Calculated properties

Task: estimate the optB88-vdW//rev-vdW-DF2 result for adsorbed H₂ on Ru(101̄5) bearing 3.0 preadsorbed trimethylenemethane (tmm) units per nm² (1.35 nm² cell, tmm: trimethylenemethane) (remark: the same calculation in rev-vdW-DF2 missed its lab check on clean surfaces; it may split as it lands; the search may have missed a lower arrangement of the layer).
Answer: change in E_ads with respect to the pristine surface (positive = less strongly bound) 0.27 eV

Q: What does r2SCAN+rVV10//rev-vdW-DF2 give for OOH on CO-precovered Rh(111) (9.9 CO/nm²) (1.01 nm² of surface per periodic cell) (remark: the same calculation in rev-vdW-DF2 missed its lab check on clean surfaces; an adsorbed state may be short-lived; a bond is so stretched that an adsorbate may be little more than its pieces; includes a transfer of charge that depends on the cell, and is probably overstated; the slab's lower magnetic state isn't used)?
A: The change in E_ads with respect to the pristine surface (positive = less strongly bound) is 0.21 eV.

Q: What does optB88-vdW//rev-vdW-DF2 give for CH₃CHOH_ad on the iridium (111) facet already bearing Cp ligands at a surface density of 1.9 nm⁻² (1.61 nm² of surface per periodic cell) (remark: the same calculation in rev-vdW-DF2 missed its lab check on clean surfaces; the layer has a lower arrangement that the search missed; the clean surface's cell may differ in width)?
A: The change in E_ads with respect to the pristine surface (positive = less strongly bound) is 0.11 eV.

Task: estimate the r2SCAN+rVV10//rev-vdW-DF2 result for CH₂OH on acac-precovered Mo(110) (2.3 acac/nm²) (1.75 nm² cell, acac: acetylacetonate) (remark: the same calculation in rev-vdW-DF2 missed its lab check on clean surfaces; the layer has a lower arrangement that the search missed; the clean surface's cell may differ in width).
Answer: change in E_ads with respect to the pristine surface (positive = less strongly bound) 0.25 eV